Simulation summary

r2SCAN predicts that Zr2CuAl3 (P6_3/mmc) has a D(EF) of 0.48 per eV per atom.
r2SCAN gives Hf2Mn7 (C2/m) a D(EF) of 0.82 per eV per atom.
r2SCAN gives La4Ir3 (R-3m) a D(EF) of 0.40 per eV per atom.
r2SCAN gives Ruddlesden–Popper Na2Eu2Ti3O10 a D(EF) of 0.36 per eV per atom.
r2SCAN gives Ni2Zn3Sn2 (P6_3/mmc) a D(EF) of 0.28 per eV per atom.
r²SCAN+rVV10 gives La3P2Te (Immm) a D(EF) of 0.32 per eV per atom.
r2SCAN predicts that Ni8AlGe2 (C2/m) has a D(EF) of 0.74 per eV per atom.
r2SCAN gives Y2FeIn8 (P4/mmm) a D(EF) of 0.35 per eV per atom.
r2SCAN gives Rh2InAl (P4/mmm) a D(EF) of 0.30 per eV per atom.
r2SCAN gives La2InSn5 (Pbam) a D(EF) of 0.47 per eV per atom.
r²SCAN+rVV10 predicts that Ce3Au2Sb3 (P6_3/mmc) has a D(EF) of 0.29 per eV per atom.
r2SCAN gives Ba2AgAu3 (Fmmm) a D(EF) of 0.31 per eV per atom.